intermetallic TaW₃ (R-3m) | r2SCAN meta-GGA (remark: doubtful: it includes the strain energy of another functional's geometry) | formation energy -0.1 eV per atom